Computed values

Compound, Symmetry, System, Functional, Remark, Result
nitrogen substituting for oxygen in amorphous indium gallium zinc oxide (In:Ga:Zn = 3:1:1), -, -, HISS, "a learned potential made the glass; not checked against measurements, and a related check on crystals missed", standard deviation over sites of the Fermi level at which charge states +1 and -1 have equal formation energy 0.34 eV; site-to-site standard deviation of the charge transition level ε(+1/-1) relative to the VBM 0.31 eV
gas-phase reaction Ge(NMe2)(OiPr)3 → Ge(NMe2)(OiPr)2 + OiPr, -, -, ωB97M-V//PBE0-D3(BJ), not checked against measurements, reaction enthalpy for bond cleavage at 298 K 382.5 kJ/mol; reaction free energy at 298 K and 1 bar 321 kJ/mol; reaction free energy at 500 K and 1 bar 277 kJ/mol; reaction free energy at 700 K and 1 bar 233 kJ/mol
SiHCl3(ads) → SiHCl2(ads) + Cl(ads) on the Rh(111) surface, -, -, rev-vdW-DF2, this method missed its lab check; it probably has a faster way to split, "activation energy from the adsorbed reactant 0.29 eV; Ea,app (from the gas-phase reactant) -0.25 eV"
cubic BAs, "F-43m, no. 216", "APB on (110), after sliding sideways from the ideal structure, with 2×10²⁰ free electrons per cm³", LDA on r2SCAN geometries, not checked against measurements, fault energy per unit area 276 mJ/m²
Cu in place of one Si atom 5.1 Å below the Si-terminated PtSi(011) surface, -, axes b < a < c, r2SCAN+rVV10 on rescaled rev-vdW-DF2 geometries, the same calculation in rev-vdW-DF2 missed its lab check on pure metals, "substitution energy E_sub (Cu on the Si site, elemental solid reference states) 0.49 eV"
"Si(111), with one H on each top Si atom", -, "etch step (*Si)3Si• + PF5(g) → (*Si)3SiF + PF4(g) (the dangling bond taking F from PF5), 1.15 nm² cell", rev-vdW-DF2//r2SCAN+rVV10, r2SCAN+rVV10 missed its lab check on barriers; semilocal DFT tends to lower or remove radicals' barriers, barrier height ΔE‡ above the adsorbed pre-reaction complex 0.55 eV; transition-state energy relative to the separated reactants 0.34 eV; reverse barrier from the adsorbed products 0.97 eV; overall activation barrier including desorption (largest uphill energy difference from any state to a later one) 0.55 eV
ZnInGaO4, R3m, "Si on In's site, ordered model, charge +1, no free-carrier scattering, 1e20 defects/cm³, averaged over directions", r2SCAN + T-matrix and Boltzmann transport, "this method missed its lab check on dopants that give free carriers; the defect's scattering is probably a little low; the real, disordered material conducts heat much less well; probably a little high, from the phonon mesh", suppression of the phonon thermal conductivity at 300 K 12 %; defect-induced thermal resistivity at 300 K 5.4 m K/kW
amorphous SiO2 surface carrying 4.1 × 10¹⁴ OH/cm², -, "cell's unreacted O-H bonds (5, held in place) around the step O-H* + SiMe3(OEt) → O-SiMe3* + EtOH, 1.5 nm² cell", PBEsol Born charges, "not checked against measurements; one small patch, and a learned potential made the glass; the product may have lower forms; rough, from few k-points", "ΣI_IR of their stretches (after the step, E ∥ surface normal) 97 km/mol"
the gas-phase dissociative electron attachment e⁻ + WSCl4 → WCl4 + S⁻, -, -, ωB97M-V//ωB97X-D3(BJ), "not checked against measurements; unsure, as CCSD(T) disagrees", thermochemical threshold at 0 K 1.59 eV
"Zn–Xe pair (neutral atoms, isolated)", -, "lowest electronic state found, head-on collision, by centre-of-mass energy", scalar-relativistic r2SCAN, not checked against measurements, r_min(E = 1 eV) 2.550 Å; r_min(E = 3 eV) 2.153 Å; r_min(E = 10 eV) 1.760 Å; r_min(E = 30 eV) 1.443 Å; r_min(E = 100 eV) 1.131 Å; r_min(E = 300 eV) 0.889 Å
"thermal ALD of RuSi on Ru/Si-terminated CsCl-type RuSi(110) from [RuCl2(CO)3]2, then SiH4, then H2", -, "doses: 10 Pa for 2 s then 100 Pa for 10 s then 100 Pa for 10 s, with 5 s purges", a mean-field microkinetic model on optB88-vdW//rev-vdW-DF2 (worse than guessing on published processes), "this model missed its lab check; growth from the precursor alone may be false; the model has no sink for the precursor's carbon, so any that stays limits growth; some by-products' volatility is assumed; self-limited growth, off the film's composition; the amount may depend on the film's assumed reach", net Ru growth per cycle at 200 °C 14 atoms/nm²; net Si growth per cycle at 200 °C 21 atoms/nm²; net Ru growth per cycle at 300 °C 23 atoms/nm²; net Si growth per cycle at 300 °C 34 atoms/nm²
Ti at the bcc Mo Σ13 (510)[001] symmetric tilt boundary, -, "substituting for Mo 3.0 Å from the boundary plane, one solute atom per 0.76 nm²", r2SCAN, this method missed its lab check, segregation energy ΔE_seg from a bulk Mo substitutional site (negative if bound) 0.17 eV
gaseous RhFCl2, -, name: dichlorofluororhodium, B2GP-PLYP-D3(BJ)//ωB97X-D3(BJ), not checked against measurements, VIE 10.55 eV; vertical electron affinity 3.53 eV
beta-Si3N4, P63/m, "Cd on Si's site, in its lowest form at each charge", r2SCAN, the spin is unsure; the supercell may bias an open shell's anisotropy; not checked against measurements, "algebraically smallest eigenvalue of Pij, the elastic dipole tensor, in the 0 charge state (positive if the crystal expands) 18.4 eV; middle principal value of the elastic dipole tensor Pij at q = 0 (positive = expands the crystal) 24.5 eV; largest principal value of the elastic dipole tensor in charge state 0 (positive for lattice expansion) 29.9 eV"
porous OSG low-k dielectric (SiCOH) with Si:CH3 = 3:2 (represented by Si27C18O45H54), -, "reaction Si-CH3 + HF → Si-F + CH4 of one molecule with one Si-CH3 bond, at one 1.84 Å bond picked as typical, with the attacked Si bonded to 3 O and 1 C, and the leaving C to 3 H and 1 Si at angles of 111°, 111° and 111° to the bond", PBE0-D3(BJ) on r2SCAN+rVV10 geometries, not checked against measurements; the glass is a bond-switching model, relative energy ΔE of the reactant complex (free gas + empty glass = 0) -0.16 eV
"m-Hf0.5Zr0.5O2 (010) slab in vacuum (P21/c, 6 cation layers)", -, "Hf and Zr in alternate planes, at +3% biaxial strain, bare", HSE06 on r2SCAN+rVV10 geometries, not checked against measurements; the k-mesh can miss a band edge, ionization energy of the surface with the higher vacuum level 8.67 eV; ionization potential (IP) at the face with the lower vacuum level 8.58 eV; electron affinity (EA) at the higher-vacuum-level face 3.56 eV; electron affinity χ at the face with the lower vacuum level 3.46 eV; calculated energy band gap (counting any surface states) 5.1 eV
"bare WC(0001), ending in W", -, "MoCl5 adsorbed, 0.88 nm² cell", optB88-vdW//r2SCAN+rVV10, "not checked against measurements; a lower, reacted state exists; the adsorbed molecule has a nearly broken bond", "adsorption energy for molecular (undissociated) adsorption, negative if favorable -5.84 eV"
monolayer MoS2, -, "one impact of a neutral 75 eV Ar atom, incident along the normal, aimed at a point 0.1 Å from the middle of the widest gap between the top atoms, on a line that passes 1.73 Å from S at the top and 1.87 Å from S at the top, slab at 0 K, depths below the host's highest atom, negative above it", r2SCAN molecular dynamics, "one trajectory, not a mean", kinetic energy of the target slab 0.7 fs into the simulation 0.00 eV; kinetic energy of the target slab 4.1 fs into the simulation 0.00 eV; kinetic energy of the target slab 7.5 fs into the simulation 0.00 eV; kinetic energy of the target slab 11 fs into the simulation 0.07 eV; kinetic energy of the target slab 14.6 fs into the simulation 0.63 eV; kinetic energy of the target slab 18.5 fs into the simulation 2.62 eV
CH3CHCH2 adsorbed on the Co/Si-terminated CoSi2(110) surface, -, -, optB88-vdW//rev-vdW-DF2, the same calculation in rev-vdW-DF2 missed its lab check on binding energies, "harmonic ΔG_ads at 200 °C, 10 Pa -0.09 eV; harmonic ΔG_ads at 300 °C, 10 Pa 0.19 eV; harmonic ΔG_ads at 400 °C, 10 Pa 0.46 eV"
MgF2 (110) surface, -, "reaction Mg* + 2 F* + PMe3(g) → Mg vacancy + MgF2(PMe3)(g) at a top Mg atom (originally bonded to 5 F), 1.58 nm² cell", rev-vdW-DF2//r2SCAN+rVV10, not checked against measurements, overall reaction energy per atom removed 4.44 eV
gas-phase dissociative ionization e⁻ + AgCp → Ag⁺ + Cp + 2 e⁻, -, -, r2SCAN-D4//ωB97X-D3(BJ), not checked against measurements, thermochemical threshold at 0 K 9.25 eV
a 4-atom W cluster on bare β-Mo2N(001), -, lowest flat-lying form, PBEsol, -, "smallest W-W separation within the cluster 2.46 Å; shortest distance to a surface N atom 2.05 Å; Bader net charge on the supported cluster (positive = electron-deficient) 0.39 e; Σm_Hirshfeld over the cluster atoms (spin only) 0.0 μB; metal–support adhesion energy of the whole cluster, with the free cluster held in its adsorbed shape (positive if bound) 13.11 eV"
Mo_4 cluster on the bare TiN(111) surface with Ti as the outermost layer, -, lowest heaped or upright form, PBEsol, includes a change of the slab's own moment; the slab's magnetism may be an artefact, "smallest Mo-Mo separation within the cluster 2.28 Å; shortest distance to a surface Ti atom 2.63 Å; Bader net charge on the supported cluster (positive = electron-deficient) -1.63 e; Σm_Hirshfeld over the cluster atoms (spin only) 0.0 μB; metal–support adhesion energy of the whole cluster, with the free cluster held in its adsorbed shape (positive if bound) 13.33 eV"
w-Al0.75Sc0.25N with 6.25% Zr and 2.08% compensating vacancies on the cation sublattice, -, "(0001) film at +3% biaxial strain, one quasi-random Al32Sc12Zr3N48 cell", PBEsol, the same calculation in r2SCAN+rVV10 missed its lab check; linear only in small fields; functionals disagree widely, kt² 38.5 %
T-phase (P42/nmc) HfO2 (101) film with 6 layers of metal ions and vacuum on both sides, -, "indexed on a 3.6 × 3.6 × 5.2 Å cell, 1×2 cell, bare, doped with 2 Al for Hf and 1 O vacancy per 89 Å² cell, dopants in the second cation layer", one-shot HSE06 on r2SCAN+rVV10 orbitals and geometries, the same calculation in r2SCAN+rVV10 missed its lab check; the doped film is only metastable; the doped film is only metastable with the dopants in the middle, E(Al in the given layer) − E(Al at the film center) -0.598 eV per Al
F-43m SiGe host with boron incorporated at 3.12% of the germanium lattice positions (7.3×10²⁰ cm⁻³), -, "ordered alloy, periodic array of neutral dopants, at the undoped r2SCAN lattice, site symmetry -43m", r2SCAN, not checked against measurements, mean bond distance between the boron atom and its first neighbours 2.097 Å; magnitude of the B off-centring from the lattice site 0.00 Å; mean NN distance dNN of the replaced atom (undoped host) 2.402 Å
an isolated pair of neutral Mg atoms, -, "lowest electronic state found, relative to the separate atoms", scalar-relativistic LDA, not checked against measurements, pair interaction energy at an interatomic distance of 0.35 Å 966.4 eV; pair interaction energy at an interatomic distance of 0.4 Å 692.8 eV; pair interaction energy at an interatomic distance of 0.45 Å 516.4 eV; pair interaction energy at an interatomic distance of 0.5 Å 400.1 eV; pair interaction energy at an interatomic distance of 0.6 Å 263.2 eV; pair interaction energy at an interatomic distance of 0.7 Å 160.3 eV
AbA BcB AbA CaC AcA polytype of 5-layer WSe2, -, "sites lettered from the bottom, anions in capitals", LDA, not checked against measurements; the LDA lacks long-range dispersion, interlayer binding energy per interface 12.69 meV Å⁻²
alpha-V2O5, "Pmmn, no. 59", -, rev-vdW-DF2, has imaginary modes, nearest-neighbor O-O distance 2.383 Å; closest O-V contact 1.587 Å; nearest-neighbor V-V distance 3.118 Å
non-crystalline Al2O3 with 7.2 surface OH groups per square nanometer, -, "reaction C4H11O3Si* + H* → C4H10 + H2O3Si* at a full inhibitor layer of butyltrihydroxysilane (bound by Si(nBu)(OH)3 + OH* → SiC4H11O3* + H2O; 3.6 per nm²), 1.11 nm² cell", transition-state theory on ωB97M-V//r2SCAN+rVV10, r2SCAN+rVV10 missed its lab check on layers' densities and losses; a higher saddle may lie on the way; one patch of a glass that a learned potential made; the slab has a lower form, activation energy of the forward reaction from the local Arrhenius slope at 250 °C 2.00 eV; common logarithm of the forward-reaction rate coefficient in s⁻¹ at 250 °C -6.5; log10 of the reverse rate constant in s⁻¹ at 250 °C -12.3
product complex for the gas-phase silylation reaction Ni(CH2CHCH2)2 + Si2H6 → Ni(CH2CHCH2)(SiH3) + SiH3CH2CHCH2, -, singlet, ωB97M-V//ωB97X-D3(BJ), not checked against measurements, relative enthalpy at 298 K (vs. separated reactants) -61.1 kJ/mol
gas-phase dissociative electron attachment e⁻ + Si2H5(NiPr2) → SiH3SiH2NCH(CH3)2⁻ + iPr, -, parent molecule: (diisopropylamino)disilane, B2GP-PLYP-D3(BJ)//ωB97X-D3(BJ), not checked against measurements, thermochemical threshold at 0 K 1.34 eV